crystal, symmetry, system, functional, density of electronic states g(E) within roughly 0.2 eV on either side of the Fermi level [states/eV per atom]
tetragonal Ag1 Sr5, P4/mmm, "biaxial ε∥ = -2%, (100) plane", r2SCAN+SOC, 1.000